Computed values

| formula | space group | case | theory | remark | result |
|---|---|---|---|---|---|
| LaCu4Ga6 | P-6m2 | neutral antisite La on the Cu sublattice (8-fold site), vs. pure elements, 33 atoms/cell | optB88-vdW | doubtful: it includes the strain energy of another functional's geometry | defect formation enthalpy ΔHf 2.72 eV |
| SnTaVS6 | Cm | nanosheet, 2L | rev-vdW-DF2 | - | calculated VBM–CBM gap 0.00 eV |